MnPdP (P4/nmm), (100) surface, 9.1 Å film by PBEsol+DMFT => largest lasting magnetic moment of any d shell in the paramagnetic regime 3.526 μB, largest equal-time local magnetic moment of any d shell 3.678 μB
orthorhombic RhPd<sub>2</sub>Cu<sub>5</sub> (#69), point defect Zn<sub>Rh</sub>, 1 out of 4 by PBEsol+DMFT => largest lasting magnetic moment of any d shell in the paramagnetic regime 0.207 μB, largest equal-time local magnetic moment of any d shell 1.125 μB
rhombohedral SrRuO<sub>3</sub> (#167), neutral point defect V<sub>Ru</sub>, cell size N<sub>atoms</sub> = 30 by PBEsol+DMFT => largest lasting magnetic moment of any d shell in the paramagnetic regime 2.095 μB, largest equal-time local magnetic moment of any d shell 2.483 μB
orthorhombic Mn<sub>2</sub>MoWPt<sub>2</sub>Ni<sub>2</sub> (#69) by PBEsol+DMFT => largest lasting magnetic moment of any d shell in the paramagnetic regime 1.250 μB, largest equal-time local magnetic moment of any d shell 2.346 μB, quasiparticle mass enhancement factor m*/m<sub>b</sub> 2.109